DFT results

a-WO3 with 4.1 OH/nm² (W native oxide model), reaction RuCp2 → Ru(C5H5)* + C5H5* (RuCp2 = bis(cyclopentadienyl)ruthenium), surface cell area 1.46 nm² by r2SCAN+rVV10 (remark: this method missed its lab check on barriers; from a constrained structure, not a true saddle; one patch of a glass that a learned potential made) => activation barrier (from the adsorbed state) 3.72 eV, transition-state energy (relative to the separated reactants) 2.71 eV